1. HCOOH* → HCOO* + H* on Mo(110) already carrying 3.6 × 10¹⁴ PF<sub>3</sub>/cm², surface cell area 1.12 nm²: r²SCAN+rVV10//rev-vdW-DF2 (remark: the same calculation in rev-vdW-DF2 missed its lab check on clean surfaces' barriers; any barrier to entering the layer is left out) E<sub>a</sub>,app (from the gas-phase reactant) -1.30 eV
2. RuF5* dissociation to RuF4* + F* on Zn/Ru(0001) with 15.7 Zn atoms/nm², 1.02 nm² cell: optB88-vdW//rev-vdW-DF2 (remark: the same calculation in rev-vdW-DF2 missed its lab check on clean surfaces' barriers) E<sub>a</sub>,app (from the gas-phase reactant) -2.89 eV, TS energy shift, covered minus clean surface, gas-referenced 1.35 eV